First-principles data

[r2SCAN meta-GGA] FeRh3Ni3 in I4mm, on the lattice of FeCo3Ni3: mean density of states in a window of roughly ±0.2 eV centred on E_F = 1.019 states/eV per atom, near-E_F spin polarization = -21.39 %, maximum local spin moment = 2.860 μB
[r2SCAN meta-GGA] Co6 N1 in No. 162, without spin polarization: mean density of states in a window of roughly ±0.2 eV centred on E_F = 2.386 states/eV per atom
[DFT-LDA] In2Te in Fmm2, +1.8% shear strain between [100] and [010]: mean density of states in a window of roughly ±0.2 eV centred on E_F = 0.363 states/eV per atom, average electron speed at the Fermi level = 7.740 10⁵ m/s, strain energy = 0.849 meV atom⁻¹, shearing stress = 0.520 GPa
[HSE06 hybrid DFT] Ta4RhFe3 in P4/mmm: mean density of states in a window of roughly ±0.2 eV centred on E_F = 0.642 states/eV per atom, near-E_F spin polarization = 37.46 %, maximum local spin moment = 2.583 μB